r2SCAN gives Zr3TeO8 (P-1) a compression modulus of 134 GPa. r2SCAN+U gives Ba$_{3}$HgFe$_{4}$S$_{8}$O$_{32}$ (P$\bar{3}$, no. 147) a compression modulus of 42 GPa.